Calculated properties

Compound & Symmetry & Theory & Remark & Result \\
\hline
monoclinic In$_2$PdBiS$_6$ & P2$_1$/m & r2SCAN+rVV10 & elastically unstable & density 4.96 g/cm³ \\
Pb2UO2(TeO3)3 & P21/c & r2SCAN shifted to the HSE06 gap & - & onset of direct absorption at 1 per μm 3.48 eV; calculated onset above band gap 0.06 eV; onset of direct absorption at 10 per μm 3.88 eV; direct absorption at 589 nm 0.00 per μm; efficiency of an ideal solar cell 0.5 μm thick by direct absorption 1.3 % \\
orthorhombic TaPa$_2$LiO$_8$ & Cmmm & r²SCAN & - & calculated band gap 3.2 eV \\
tetragonal Mn$_4$TaHf$_3$ & P4/mmm & r²SCAN & - & net spin moment (with spin-orbit coupling) 5.24 μB per formula unit \\